We ran r2SCAN on Y substituting for La (site 1 of 2) in La2CoSi [R3m] (1 in 14) and found that its near-Fermi-level density of states (DOS, window half-width ≈ 0.4 eV) is 1.089 states/eV per atom.

We ran LDA on Hf2WTiTe8 [C2/m] and found that its near-Fermi-level density of states (DOS, window half-width ≈ 0.4 eV) is 0.559 states/eV per atom.

When neutral Ni on the Hf site in ordered Hf0.5Ti0.5NiGe2 [P4mm] (32-atom supercell) is calculated with HSEsol, the near-Fermi-level density of states (DOS, window half-width ≈ 0.4 eV) is 0.439 states/eV per atom.

When TlYbS2 [R-3m] is calculated with r2SCAN, the near-Fermi-level density of states (DOS, window half-width ≈ 0.4 eV) is 0.498 states/eV per atom.

When a neutral Ni vacancy (site 4 of 7) in V2Ni13 [P-1] (30-atom cell) is calculated with vdW-DF2, the near-Fermi-level density of states (DOS, window half-width ≈ 0.4 eV) is 1.260 states/eV per atom.

When a neutral Ge interstitial in ScRu2Ge2 [I4/mmm] (25-atom supercell) is calculated with r2SCAN, the near-Fermi-level density of states (DOS, window half-width ≈ 0.4 eV) is 0.449 states/eV per atom.

When Au5Ag6Ga [C2/m] is calculated with LDA, the near-Fermi-level density of states (DOS, window half-width ≈ 0.4 eV) is 0.292 states/eV per atom.

When CrTi3C2N2 [P4mm] is calculated with HSE06, the near-Fermi-level density of states (DOS, window half-width ≈ 0.4 eV) is 0.152 states/eV per atom and the largest atomic spin magnetic moment is 2.462 μB.

We ran PBEsol on a neutral missing Ti atom in ZrTi2AgN [P4/mmm] (30-atom supercell) and found that its near-Fermi-level density of states (DOS, window half-width ≈ 0.4 eV) is 0.866 states/eV per atom.

We ran r2SCAN on a neutral missing C atom in Nb2MoCN2 [P3m1] (24-atom supercell) and found that its near-Fermi-level density of states (DOS, window half-width ≈ 0.4 eV) is 0.358 states/eV per atom.

When neutral Cu on the Pt site (next to 4 Cu and 8 Pt) in Pt3Cu2 [P4/m] (30-atom supercell) is calculated with HSEsol, the near-Fermi-level density of states (DOS, window half-width ≈ 0.4 eV) is 0.550 states/eV per atom.

When Al substituting for Sn in Ti5Ga2Sn [Fmmm] (1 in 4) is calculated with r2SCAN, the near-Fermi-level density of states (DOS, window half-width ≈ 0.4 eV) is 1.155 states/eV per atom.

When As replacing S (next to 1 Mg and 3 Ti) in Mg2ScTi3S8 [R-3m] (1/16 substitution) is calculated with HSE06 (remark: doubtful: the average over energy may be far from the value at the Fermi level itself, and can even change the other way), the near-Fermi-level density of states (DOS, window half-width ≈ 0.4 eV) is 0.387 states/eV per atom.

We ran HISS on Nb replacing Ge in A15 V3Ge [Pm-3n] (1/8 substitution) and found that its near-Fermi-level density of states (DOS, window half-width ≈ 0.4 eV) is 0.633 states/eV per atom.

We ran PBEsol on S replacing N (site 1 of 3) in Ti4CrC2N3 [R3m] (1/12 substitution) and found that its near-Fermi-level density of states (DOS, window half-width ≈ 0.4 eV) is 0.429 states/eV per atom, its spin polarization near E_F is 5.21 % and its largest atomic spin magnetic moment is 2.095 μB.

We ran rev-vdW-DF2 on Zr2Pd9Ge [P4/mmm] and found that its near-Fermi-level density of states (DOS, window half-width ≈ 0.4 eV) is 0.218 states/eV per atom.

We ran LDA on NpTe [Pm-3m] and found that its near-Fermi-level density of states (DOS, window half-width ≈ 0.4 eV) is 3.128 states/eV per atom, its spin polarization near E_F is 84.57 % and its largest atomic spin magnetic moment is 4.025 μB.

We ran r2SCAN+rVV10 on Pb substituting for In (12-fold site) in ScPdIn2 [C2/m] (1 in 16) and found that its near-Fermi-level density of states (DOS, window half-width ≈ 0.4 eV) is 0.528 states/eV per atom.

We ran r2SCAN on neutral interstitial H in Sr3Al2SnO9 [P-3m1] (45-atom supercell) and found that its near-Fermi-level density of states (DOS, window half-width ≈ 0.4 eV) is 0.508 states/eV per atom.

We ran r2SCAN+rVV10 on Ta replacing Co in CsCl-type CoSi (1/16 substitution) and found that its near-Fermi-level density of states (DOS, window half-width ≈ 0.4 eV) is 0.276 states/eV per atom, its spin polarization near E_F is -3.34 %, its total spin magnetic moment of the cell is 11.92 μB and its largest atomic spin magnetic moment is 0.969 μB.

When a neutral missing vanadium atom in V2W2CN3 [Fmm2] (24-atom supercell) is calculated with r2SCAN, the near-Fermi-level density of states (DOS, window half-width ≈ 0.4 eV) is 0.266 states/eV per atom.

We ran rSCAN on a neutral missing Mo atom (site 2 of 2) in Ti4Mo3Al9 [P4/mmm] (32-atom supercell) and found that its near-Fermi-level density of states (DOS, window half-width ≈ 0.4 eV) is 0.615 states/eV per atom.

We ran HSE06 on Ga replacing Sn in L12 Pt3Sn [Pm-3m] (1/8 substitution) and found that its near-Fermi-level density of states (DOS, window half-width ≈ 0.4 eV) is 0.280 states/eV per atom.

When Ca3La2 [R-3m] is calculated with r2SCAN+rVV10, the near-Fermi-level density of states (DOS, window half-width ≈ 0.4 eV) is 1.258 states/eV per atom.

We ran r2SCAN on Fe4Ni5PtCu2 [I4/mmm] and found that its near-Fermi-level density of states (DOS, window half-width ≈ 0.4 eV) is 0.670 states/eV per atom, its spin polarization near E_F is -57.32 % and its largest atomic spin magnetic moment is 2.934 μB.

We ran TM on Ge replacing C (next to 4 Si) in Ta2TiSi2C5 [P3m1] (1/15 substitution) and found that its near-Fermi-level density of states (DOS, window half-width ≈ 0.4 eV) is 0.308 states/eV per atom.

When Cu replacing Ni (next to 4 Mn, 4 Ni and 4 Pt) in Mn2FePt3Ni6 [P4/mmm] (1/24 substitution) is calculated with SOGGA, the near-Fermi-level density of states (DOS, window half-width ≈ 0.4 eV) is 0.909 states/eV per atom, the spin polarization near E_F is -6.95 %, the total spin magnetic moment of the cell is 57.55 μB and the largest atomic spin magnetic moment is 3.397 μB.

When Ti3HfCN3 [Amm2] is calculated with r2SCAN, the near-Fermi-level density of states (DOS, window half-width ≈ 0.4 eV) is 0.360 states/eV per atom.

When Pb replacing Ag in PtAg [Pmmn] (1/16 substitution) is calculated with LDA (VWN), the near-Fermi-level density of states (DOS, window half-width ≈ 0.4 eV) is 0.464 states/eV per atom.

We ran HSE06 on a neutral missing Cr atom (next to 8 Cr) in VCr5 [Cmmm] (24-atom supercell) and found that its near-Fermi-level density of states (DOS, window half-width ≈ 0.4 eV) is 0.492 states/eV per atom.

We ran SOGGA on Y substituting for La in CaLa3Bi4 [Pm-3m] (1 in 12) and found that its near-Fermi-level density of states (DOS, window half-width ≈ 0.4 eV) is 0.709 states/eV per atom.

When Y3Rh2AuIn3 [P-62m] is calculated with r2SCAN+SOC, the near-Fermi-level density of states (DOS, window half-width ≈ 0.4 eV) is 0.590 states/eV per atom.